Simulation summary

ScZrRuZn (F4̄3m) by r2SCAN -> λ 0.604, electron mean free path (EMFP) at 300 K 3.209 nm
NbWB₂ (Amm2) by PBEsol -> λ 0.530, electron mean free path (EMFP) at 300 K 7.776 nm
IrNi₃ (Pm3̄m) by PBEsol -> λ 0.281, electron mean free path (EMFP) at 300 K 6.096 nm
HfTi2Sn (Pmmm) by r2SCAN -> λ 0.556, electron mean free path (EMFP) at 300 K 2.762 nm
MgScInSi (Pmmm), in the unit cell of MgScInAl by PBEsol -> λ 0.554, electron mean free path (EMFP) at 300 K 6.102 nm
NbTiSi (Fmmm) by r2SCAN -> λ 0.374, electron mean free path (EMFP) at 300 K 4.642 nm
CaLaAu₂ (Fm3̄m) by PBEsol -> λ 0.499, electron mean free path (EMFP) at 300 K 5.305 nm
La₂Ir₂Cu (Immm) by r2SCAN -> λ 0.705, electron mean free path (EMFP) at 300 K 3.991 nm
Ca₂AuCu₃ (Cm), in the unit cell of Ca₂AuZn₃ by PBEsol -> λ 0.225, electron mean free path (EMFP) at 300 K 14.54 nm
Y₂Ni₂Si (Immm), in the unit cell of Sc₂Ni₂Si by PBEsol -> λ 0.335, electron mean free path (EMFP) at 300 K 5.807 nm
ZrTiHfN₃ (Imm2), in the unit cell of ZrTiNbN₃ by r2SCAN -> λ 0.905, electron mean free path (EMFP) at 300 K 3.519 nm
BaCa (Pmmn), in the unit cell of BaSr by PBEsol (remark: doubtful) -> λ 0.253, electron mean free path (EMFP) at 300 K 5.299 nm
ZrTiGeSi3 (C2) by r2SCAN -> λ 0.375, electron mean free path (EMFP) at 300 K 9.747 nm
Mo₂Nb₂CN₃ (Pmm2), in the unit cell of Ta₂Nb₂CN₃ by PBEsol -> λ 0.226, electron mean free path (EMFP) at 300 K 10.73 nm
Zr₂WGe₂Si₄ (C222), in the unit cell of Ta₂WGe₂Si₄ by r2SCAN -> λ 0.240, electron mean free path (EMFP) at 300 K 16.13 nm
Ni₂Si (Pmmn), in the unit cell of Ni₂Ge by PBEsol -> λ 0.233, electron mean free path (EMFP) at 300 K 9.804 nm